DFT results

We ran SOGGA on Mg$_4$CeNdSi$_4$ in I4/mmm and found that its formation energy per atom is -0.43 eV atom⁻¹.
We ran PET-OMat-S+D3(BJ) (machine-learned potential) on SrCu$_2$Se$_2$ in P$\bar{3}$m1 and found that its formation energy per atom is -0.82 eV atom⁻¹.
When Sb$_5$As$_3$Se$_{12}$ in Pm is calculated with r²SCAN+D3(BJ), the formation energy per atom is -0.21 eV atom⁻¹.
When Mo$_2$Rh$_2$Pt$_5$ in C2/m is calculated with PBEsol, the formation energy per atom is -0.28 eV atom⁻¹.
When Au$_6$Cu$_3$Ga$_2$ in P$\bar{1}$ is calculated with r²SCAN, the formation energy per atom is -0.08 eV atom⁻¹.
We ran SG4 on Pb2CdSnSe4 in R3m (remark: doubtful: it includes the strain energy of another functional's geometry) and found that its formation energy per atom is -0.48 eV atom⁻¹.
We ran PBEsol on RuRhNi$_2$ in I$\bar{4}$m2 and found that its formation energy per atom is 0.04 eV atom⁻¹.
We ran WC on Ag2BiSbF8 in I4/mmm and found that its formation energy per atom is -1.92 eV atom⁻¹.
When Ta$_2$Ru$_3$Al in P4/mmm is calculated with r²SCAN, the formation energy per atom is -0.61 eV atom⁻¹.
When a nanosheet of ordered HfS$_{1.5}$Se$_{0.5}$ in P$\bar{3}$m1 (1 layer thick) is calculated with optB86b-vdW (remark: doubtful: it includes the strain energy of another functional's geometry), the formation energy per atom is -1.56 eV atom⁻¹.
When Fe$_2$PtNi$_5$ in R3m is calculated with r²SCAN+rVV10 (remark: doubtful: it includes the strain energy of another functional's geometry), the formation energy per atom is 0.01 eV atom⁻¹.
We ran HSE06 on RhPd$_2$Cu$_5$ in I4/mmm (remark: doubtful: it includes the strain energy of another functional's geometry) and found that its formation energy per atom is -0.07 eV atom⁻¹.
We ran HSE06 on Fr$_3$KBr$_4$ in Cmmm and found that its formation energy per atom is -1.88 eV atom⁻¹.
We ran r²SCAN+SOC on Y$_5$InTe$_4$ in I4/m (remark: doubtful: it includes the strain energy of another functional's geometry) and found that its formation energy per atom is -1.41 eV atom⁻¹.
We ran r²SCAN on Mg$_4$BeZnS$_4$Se$_2$ in Amm2 (remark: doubtful: it includes the strain energy of another functional's geometry) and found that its formation energy per atom is -1.21 eV atom⁻¹.
We ran PBEsol on ordered Hf$_{3.5}$Zr$_{0.5}$V$_3$Fe$_3$W$_2$ in R3m and found that its formation energy per atom is -0.17 eV atom⁻¹.
When HfSnS$_2$Te$_2$ in P2/m is calculated with r²SCAN+rVV10 (remark: doubtful: it includes the strain energy of another functional's geometry), the formation energy per atom is -0.80 eV atom⁻¹.
When Sc$_4$PN$_3$ in Pm$\bar{3}$m is calculated with r²SCAN, the formation energy per atom is -1.72 eV atom⁻¹.
We ran r²SCAN on ordered Sr$_{0.5}$Ca$_{1.5}$Si in Pmc2$_1$ and found that its formation energy per atom is -0.54 eV atom⁻¹.
We ran PBEsol+SOC on LaPd3RhHg in R3m (remark: doubtful: it includes the strain energy of another functional's geometry) and found that its formation energy per atom is -0.52 eV atom⁻¹.
We ran r²SCAN on ordered Zn$_{0.5}$Hg$_{0.5}$Se$_{0.25}$Te$_{0.5}$S$_{0.25}$ in P1 (remark: doubtful: it includes the strain energy of another functional's geometry) and found that its formation energy per atom is -0.42 eV atom⁻¹.
We ran r²SCAN on ordered Cd$_{0.5}$Hg$_{0.25}$Zn$_{0.25}$S in Pm and found that its formation energy per atom is -0.70 eV atom⁻¹.
When a nanosheet of SnSSe in C2/m (1 layer thick) is calculated with r²SCAN+D3(BJ)-ATM, the formation energy per atom is -0.45 eV atom⁻¹.
We ran r²SCAN on Sc$_2$Zn$_2$O$_5$ in P$\bar{3}$m1 and found that its formation energy per atom is -2.69 eV atom⁻¹.